DFT results

Formula; Space group; Case; Method; Remark; Energy of formation [eV]
MnHfO3; R3c; neutral Hf antisite on the Mn site (Hf_Mn), 40-atom cell, from the pure elements; LDA; doubtful; -2.22